Simulation summary

With ωB97X-D3(BJ), we obtain for the encounter complex of WBr5 and SiCl2 preceding the gas-phase insertion that yields W(SiBrCl2)Br4 (multiplicity: doublet) a distance between the W and Br atoms whose bond is broken in the reaction of 2.63 Å, a MBO(W–Br) for the bond broken during the reaction of 0.59, a r(W–Si) for the bond made in the reaction of 3.52 Å, a Mayer bond order for the tungsten–silicon bond established in the course of the reaction of 0.00, a r(Si–Br) for the bond made in the reaction of 2.50 Å and a Mayer bond order for the silicon–bromine bond established in the course of the reaction of 0.67.